Computed values

Al₂FeBiO₆ in R3, Vac_O (q = 0) center (3-fold site), cell size N_atoms = 40 by TASK (remark: not the ground state; doubtful: a label or description may not fit the structure that was computed) => cell spin magnetic moment 18 μB, largest atomic spin magnetic moment 4.103 μB
akimotoite (MgSiO₃), Fe_Si center, 7.14% Fe-doped by r²SCAN (remark: doubtful: the run may have ended in a false, metastable or unconverged electronic or spin state) => cell spin magnetic moment 4 μB, largest atomic spin magnetic moment 3.356 μB